Calculated properties

orthorhombic LiEr2(SO4)2F3 in Pbcn
functional: DFT-r2SCAN
hole mass (along c): 11 m_e
hole mass (along b): 22 m_e
hole mass (along a): 39 m_e

triclinic C15H11Cl2NO4 in P-1
functional: r2SCAN+rVV10
hole mass (at 9° from b): 12 m_e

monoclinic C4H7N3O5S in Cc
functional: r2SCAN+rVV10
hole mass (at 12° from the normal to the ab plane): 9.6 m_e
hole mass (along b): 13 m_e
hole mass (at 12° from a): 18 m_e

orthorhombic Rb2BiWO4(PO4) in Ibca
functional: DFT-r2SCAN
hole mass (along a): 0.80 m_e
hole mass (along b): 11 m_e

orthorhombic KSr2OsO5 in Immm
functional: DFT-r2SCAN
hole mass (along b): 8.8 m_e
hole mass (along a): 14 m_e
hole mass (along c): 18 m_e

tetragonal Cu2MgI4 in P-42m
functional: r2SCAN+rVV10
hole mass (in the ab plane): 1.3 m_e
hole mass (along c): 2.3 m_e

rhombohedral Rb6SnBr8 in R-3
functional: r2SCAN+rVV10
hole mass (in the ab plane): 11 m_e
hole mass (along c): 20 m_e

rhombohedral strontium orthotellurate (Sr3TeO6) in R-3
functional: DFT-r2SCAN
hole mass (in the ab plane): 2.6 m_e
hole mass (along c): 3.1 m_e

triclinic C10H26Cl2MgN6O8 in P-1
functional: r2SCAN+rVV10
hole mass (at 2° from [110]): 3.0 m_e
hole mass (at 2° from [1−10]): 7.7 m_e

orthorhombic Ba2ZnSb2 in Ibam
functional: r2SCAN+rVV10
hole mass (along b): 0.48 m_e
hole mass (along a): 0.51 m_e
hole mass (along c): 0.90 m_e

monoclinic C16H14CaN2O4 in C2/c
functional: r2SCAN+rVV10
hole mass (at 6° from c): 1.4 m_e
hole mass (at 6° from the normal to the bc plane): 1.6 m_e

monoclinic CrVS4 in C2
functional: r2SCAN+rVV10
hole mass (at 15° from a): 0.68 m_e
hole mass (along b): 2.6 m_e
hole mass (at 15° from the normal to the ab plane): 2.6 m_e

SrAt2 in P-3m1
functional: r2SCAN+rVV10
hole mass (in the ab plane): 1.4 m_e
hole mass (along c): 0.37 m_e

CsCrVCl6 in P312
functional: r2SCAN+U+rVV10
hole mass (in the ab plane): 40 m_e

rhombohedral Rb4MgBr6 in R-3c
functional: r2SCAN+rVV10
hole mass (in the ab plane): 16 m_e
hole mass (along c): 34 m_e

La4O3Br4 in Pmm2
functional: DFT-r2SCAN
hole mass (along b): 3.3 m_e
hole mass (along a): 5.0 m_e
hole mass (along c): 8.0 m_e

tetragonal PmOI in P4/nmm
functional: r2SCAN+rVV10
hole mass (in the ab plane): 0.67 m_e
hole mass (along c): 1.7 m_e

triclinic KTi4Cl11 in P1
functional: r2SCAN+U
hole mass (along a): 1.0 m_e

tetragonal dysprosium arsenate (DyAsO4) in I41/amd
functional: DFT-r2SCAN
hole mass (in the ab plane): 2.5 m_e
hole mass (along c): 6.0 m_e

monoclinic Na2YAcS4 in P2/m
functional: r2SCAN+rVV10
hole mass (at 2° from the normal to the bc plane): 1.2 m_e
hole mass (at 2° from c): 2.1 m_e
hole mass (along b): 2.5 m_e

rhombohedral K3Sc3US8 in R-3m
functional: r2SCAN+rVV10
hole mass (in the ab plane): 12 m_e

Ruddlesden-Popper Ba2PbO4 in I4/mmm
functional: DFT-r2SCAN
hole mass (in the ab plane): 2.0 m_e
hole mass (along c): 2.2 m_e

monoclinic SrPTe3 in P21/c
functional: r2SCAN+rVV10
hole mass (at 14° from the normal to the ab plane): 0.57 m_e
hole mass (along b): 2.8 m_e
hole mass (at 14° from a): 3.8 m_e

Li2ZnGeSe4 in Pc
functional: DFT-r2SCAN
hole mass (along b): 0.51 m_e
hole mass (normal to the ab plane): 1.6 m_e
hole mass (along a): 2.1 m_e